{"compound": "otherwise unpassivated InN(10-10) surface", "system": "reaction Ga(CH3)3(g) + NH2* → NH(Ga(CH3)2)* + CH4(g) (exchange with a surface group; the two bonds swap partners) at a surface In atom, co-adsorbed H on an adjacent N, slab supercell with 1.61 nm² surface area per side", "method": "r²SCAN+rVV10", "remark": "the surface rearranged as it relaxed", "d(Ga–N) at the TS (bond formed) [Å]": 1.96, "d(C–H) at the TS (bond formed) [Å]": 1.41, "d(Ga–C) at the TS (bond cleaved) [Å]": 2.29, "d(N–H) at the TS (bond cleaved) [Å]": 1.35, "lower bound on the TS imaginary frequency [cm⁻¹]": 1469}